First-principles data

## amorphous In2O3, H atom (neighbours In at 1.91 Å (which has 6 O), In at 1.98 Å (5 O); nearest O at 2.51 and 2.57 Å) at interstitial H (charge -1; as H on metal; nearest metals In at 1.9 Å, In at 2.0 Å, In at 2.8 Å, In at 3.3 Å and In at 3.6 Å)
DFT-r2SCAN results
remark: such values missed their lab check, which had only other elements; a learned potential made the glass; usually not the lowest form at this charge
²H quadrupolar coupling constant (C_Q): 0.037 MHz
EFG asymmetry parameter η: 0.64